{"compound": "La2RhIn8", "space_group": "Cmmm", "system": "Sn substituting for In (site 1 of 3), 1 in 24", "method": "HSE06", "substitution energy [eV]": -0.11}
{"compound": "TaRuPd2", "space_group": "P4/mmm, tetragonal", "system": "Fe_Ru defect, 1 of 8 replaced", "method": "PBEsol", "substitution energy [eV]": 0.29}
{"compound": "Ba2AgGa3", "space_group": "Fmmm, orthorhombic", "system": "K_Ba defect (next to 2 Ag and 10 Ga), 1 of 8 replaced", "method": "BEEF-vdW", "remark": "doubtful: it includes the strain energy of another functional's geometry", "substitution energy [eV]": 1.27}
{"compound": "Sr4MgZn3", "space_group": "Pmm2, orthorhombic", "system": "Y_Sr defect (next to 2 Mg and 5 Zn), 1 of 16 replaced", "method": "MACE-MPA-0 (machine-learned potential)", "substitution energy [eV]": 0.12}
{"compound": "MoAl5", "space_group": "P6322, hexagonal", "system": "Nb_Al defect (site 2 of 3), 1 of 40 replaced", "method": "r2SCAN", "substitution energy [eV]": 0.69}
{"compound": "Ti6Pb2O", "space_group": "P-3m1, trigonal", "system": "Mn_Pb defect, 1 of 6 replaced", "method": "r2SCAN", "substitution energy [eV]": 0.48}
{"compound": "Ni6CuAl5", "space_group": "C2/m, monoclinic", "system": "Rh_Ni defect (next to 7 Al, 1 Cu and 6 Ni), 1 of 12 replaced", "method": "TM", "remark": "doubtful: it includes the strain energy of another functional's geometry", "substitution energy [eV]": -0.56}
{"compound": "Ga4As3Sb", "space_group": "I-42m, tetragonal", "system": "Si_Ga defect, 1 of 20 replaced", "method": "PBEsol", "remark": "doubtful", "substitution energy [eV]": 1.15}
{"compound": "cubic Hf3N4", "space_group": "I-43d", "system": "Rh substituting for Hf, 1 in 12", "method": "r2SCAN", "remark": "doubtful", "substitution energy [eV]": 6.97}
{"compound": "La5Sn2O12", "space_group": "C2/m, monoclinic", "system": "As_Sn defect, 1 of 4 replaced", "method": "HSE06", "remark": "doubtful: it includes the strain energy of another functional's geometry", "substitution energy [eV]": -1.80}
{"compound": "AgInTe2", "space_group": "I-42d", "system": "Pb substituting for In, 1 in 8", "method": "SCAN+rVV10", "remark": "doubtful: it includes the strain energy of another functional's geometry", "substitution energy [eV]": 0.96}
{"compound": "Sc2InN3", "space_group": "P2/m, monoclinic", "system": "Hg_In defect, 1 of 4 replaced", "method": "optB88-vdW", "remark": "doubtful: it includes the strain energy of another functional's geometry", "substitution energy [eV]": 3.11}
{"compound": "Li4Ba3Bi4", "space_group": "C2/m, monoclinic", "system": "Ge_Bi defect (6-fold site), 1 of 12 replaced", "method": "PBEsol", "substitution energy [eV]": 1.60}
{"compound": "Ge3Zr2TiO9", "space_group": "P3, trigonal", "system": "B_Ge defect (site 2 of 3), 1 of 9 replaced", "method": "PBEsol", "substitution energy [eV]": 0.70}
{"compound": "Al6C3N2", "space_group": "R-3m", "system": "Bi at the Al position (next to 3 C), 1 in 18", "method": "rSCAN", "remark": "doubtful: it includes the strain energy of another functional's geometry", "substitution energy [eV]": 7.20}
{"compound": "In3O4", "space_group": "I41/amd", "system": "Zn substituting for In (4-fold site), 1 in 12", "method": "PBEsol", "substitution energy [eV]": -0.65}